Q: What does r2SCAN give for Os on Cu's site at the coherent twin boundary on (111) in Cu (space group Fm-3m)?
A: The osmium Bader net charge at the nearest site to the fault plane is -0.41 e, the distance between osmium and its closest atom, for Os on the site nearest the fault plane is 2.554 Å, the net atomic charge of Os from Bader analysis, far from the fault is -0.42 e, the shortest bond length of Os in the bulk-like region away from the fault is 2.555 Å and the relaxation volume far from the fault is 3.7 Å³.